Computed values

Q: What does DFT-r2SCAN give for Zn substituting for In in Ag2In2SSe3 (C2) (1 in 8)?
A: The lattice parameter along the a axis is 13.06 Å, the cell parameter along the b axis is 6.081 Å, the c-axis length is 6.032 Å, the mean dopant–neighbour distance over the 4 closest atoms is 2.427 Å and the volume change per atom is -1.854 %.

Task: estimate the DFT-r2SCAN result for the (100) surface of LaIrGeN (P4/nmm) (6.0 Å film).
Answer: mean nearest-neighbor separation 2.122 Å, distance between the top and bottom atomic planes of the slab 4.569 Å and closest atom–atom distance 1.907 Å

Task: estimate the HSEsol result for CsHg2GaTe4 (cesium mercury gallium telluride) (I222, no. 23).
Answer: calculated lowest direct bandgap 1.988 eV

Q: What does DFT-PBEsol give for a neutral Sn antisite on the Cu site (SnCu) in a sheet of Cu2SnBr6 (copper tin bromide) (36-atom cell, from the pure elements)?
A: The formation energy is -0.71 eV.

Q: What does BEEF-vdW give for UCuSb2 (uranium copper antimonide) (P4/nmm, no. 129)?
A: The magnetic moment is 0.61 μB per atom.

Task: estimate the DFT-r2SCAN result for a (100)-oriented surface of ordered Cs0.5Rb0.5BiS2 (C2, no. 5) (15.7 Å film).
Answer: E_surf 0.20 J/m^2

Q: What does r2SCAN+SOC give for a (010)-oriented surface of WPt2 intermetallic (Immm, no. 71) (9.9 Å film)?
A: The E_surf is 3.14 J/m^2.

Task: estimate the DFT-r2SCAN result for Cl substituting for N (ClN) in CaRhN (calcium rhodium nitride) (P4/mmm, no. 123) (1 in 8).
Answer: DOS near EF (about ±0.4 eV) 0.407 states/eV per atom